DFT-PBEsol predicts that LaMoN3 (Cmcm) has an elastic Debye temperature of 407.1 K.